First-principles data

Cs2RaP2O6 (space group R-3m) / r2SCAN / distance to the next valence band 0.61 eV